compound, space group, system, theory, remark, result
lead (Pb), Fm-3m, "shear displacement of 1/6[11-2] across the (111) slip plane, twinning slip on the layer neighbouring an intrinsic stacking fault", PBEsol on r2SCAN geometries, not checked against measurements, "unstable SFE with respect to the perfect crystal, out-of-plane relaxation only 72.0 mJ/m²; generalised planar fault energy at full slip, measured from the fault-free crystal, with relaxation restricted to the normal direction 44.7 mJ/m²"
layered hexagonal (held flat) Al0.75Sc0.25N with Zn on 8.33% of the cation sites and Si on 8.33% of the cation sites, -, "stress-free, one quasi-random Al28Sc12Si4Zn4N48 cell", r²SCAN, not checked against measurements, energy relative to the wurtzite phase 163.6 meV per formula unit
amorphous InGaZnO4, -, "O atom (bonded to 2 Ga and 1 Zn; 2.84 Å from the defect) at an O vacancy (charge +2; the missing O was bonded to 1 In, 1 Ga and 1 Zn; nearest metals In at 1.7 Å, Zn at 2.1 Å, Zn at 3.0 Å, Ga at 3.1 Å and Ga at 3.4 Å)", HSE06 on r2SCAN geometries, "such values missed their lab check; a learned potential made the glass; includes a lasting rearrangement of the glass; the sign means little, as η is near 1", ¹⁷O QCC (C_Q) -4.44 MHz
Cr on Se's site in free-standing monolayer 2H-WSe2, -, -, rev-vdW-DF2, not checked against measurements, formation energy when neutral (from bcc Cr and solid Se) 4.27 eV
4H hexagonal LaAlO3, -, stress-free, DFT-LDA, not checked against measurements; the 4H hexagonal cell's phonons weren't tested, E_rel (perovskite reference) 440.0 meV per formula unit
α-Al2O3, R-3c, "Li on Al's site, in its lowest form at each charge", DD-r2SCAN, not checked against measurements, "Ω_rel for q = -2 with E_F at the valence-band maximum 4.3 Å^3; relaxation volume in charge state -2 with the Fermi level at the conduction band minimum -11.8 Å^3; formation energy shift per percent of tensile biaxial (001) strain, q = -2, at E_F = E_V -282 meV/%; first derivative of the defect formation energy with respect to tensile strain, [100] uniaxial stress, q = -2, Fermi level pinned at the top of the valence band -99 meV/%"
gaseous SnCl3(OSiMe3), -, name: trichloro(trimethylsiloxo)tin, binary-encounter-Bethe (BEB) theory on Hartree-Fock orbitals with an ωB97M-V threshold, not checked against measurements, total ionisation cross section σ_ion for 12 eV electrons 0.207 Å²; total ionisation cross section σ_ion for 15 eV electrons 1.82 Å²; total ionisation cross section σ_ion for 20 eV electrons 7.58 Å²; total ionisation cross section σ_ion for 30 eV electrons 15.8 Å²; total ionisation cross section σ_ion for 50 eV electrons 22.6 Å²; total ionisation cross section σ_ion for 70 eV electrons 24.1 Å²
wurtzite beryllium oxide, -, "chlorine on the oxygen site, +1 charge state, excluding phonon scattering by free carriers, isotropic average", HSE06 (partly with r2SCAN force constants) + T-matrix and Boltzmann transport, the same calculation in r2SCAN missed its lab check on dopants that give free carriers; the defect's scattering is probably a little low, defect concentration at which κ_latt(300 K) is 10% below its defect-free value 9.7e+18 cm^-3; defect concentration at which κ_latt(300 K) is 50% below its defect-free value 1.2e+20 cm^-3
"reaction SiH(SiH3)(OH)-SiH3 + H2O (Si-Si cleavage, aqueous, Si cluster model)", -, "competing direct path, no adduct formed, not the lowest path found, 3 extra explicit waters, pure water", PBE0-D3(BJ)/SMD//B3LYP-D4, this method missed its lab check, Gibbs free energy barrier at 25 °C (largest rise from the reactants or any preceding minimum) 104.7 kJ/mol
H3PO4-promoted Si–N hydrolysis of the silicon nitride model cluster Si(NH2)3-NHSiH3 in water, -, "associative pathway, second alternative to the lowest one located, 3 additional explicit waters, etchant concentration 1 mol/L", ωB97M-V/SMD//B3LYP-D4, this method missed its lab check; ωB97M-V's Si-N barriers are far below those from measured etch rates, Gibbs free energy barrier at 25 °C (largest rise from the reactants or any preceding minimum) 82.5 kJ/mol
monoclinic zirconia, -, "cobalt on the zirconium site, μ_tot(q = -1) = 4 μB, μ_tot(q = -2) = 3 μB", r²SCAN, "such barriers missed their lab check, and real ones can be far lower", Marcus barrier for electron capture in charge state -1 0.78 eV
the gas-phase dissociative ionization e⁻ + MoO2(Me-amd)2 → MoO2(Me-amd)⁺ + Me-amd + 2 e⁻, -, "Me-amd: N,N'-dimethylacetamidinato", B2GP-PLYP-D3(BJ)//ωB97X-D3(BJ), not checked against measurements, thermochemical threshold at 0 K 10.27 eV